## YLaAl2O6 (P-3m1)
r2SCAN results
energy of formation: -3.47 eV per atom

## CoPt2NiSi4 (Pm)
PBEsol results
energy of formation: -0.70 eV per atom

## Al3BP2As2 (Pmm2)
SevenNet-0 (machine-learned potential) results
energy of formation: -0.34 eV per atom

## Zr4CoHg (I422)
r2SCAN+rVV10 results
remark: doubtful: it includes the strain energy of another functional's geometry
energy of formation: -0.08 eV per atom